dissociation of adsorbed MoO$_{2}$Cl$_{2}$ into adsorbed MoO$_{2}$Cl and Cl on H-precovered Mo(110) (10.7 H atoms per nm²), surface cell area 1.12 nm² by rev-vdW-DF2 => breaking Mo-Cl bond distance at the TS 3.12 angstrom, transition-state imaginary-mode wavenumber with immobile slab atoms, sign dropped 67 1/cm, net Bader charge on the adsorbate in the activated complex -1.92 e, zero-point energy contribution to the forward activation barrier -0.01 eV
surface reaction MoCl$_{3}$(ads) → MoCl$_{2}$(ads) + Cl(ads) on the Mo/N-terminated (001) plane of β-Mo$_{2}$N by rev-vdW-DF2 => breaking Mo-Cl bond distance at the TS 3.16 angstrom, transition-state imaginary-mode wavenumber with immobile slab atoms, sign dropped 30 1/cm, net Bader charge on the adsorbate in the activated complex -1.07 e, zero-point energy contribution to the forward activation barrier 0.00 eV